Computed values

* Ca4PtAu (P4/mmm, #123): r2SCAN states at the Fermi level 0.41 per eV per atom
* ScNi2B (P6222, #180): r2SCAN shear modulus 63.2 GPa, Young's modulus 168 GPa, Poisson ratio 0.33, density 5.97 g/cm³, hydrostatic bulk modulus 168 GPa, universal anisotropy index 0.15